First-principles data

Y4Te3Se2S2 [C2]
functional: DFT-r2SCAN
remark: doubtful: the cell and its end members may not have kept one structure
energy of mixing from Y4Te3S4 and Y4Te3Se4 in the C2/m structure: 12.39 meV/atom

Y4Te3Se3S [C2]
functional: MACE-MPA-0 (machine-learned potential)
remark: doubtful: the cell and its end members may not have kept one structure
energy of mixing from Y4Te3S4 and Y4Te3Se4 in the C2/m structure: 8.410 meV/atom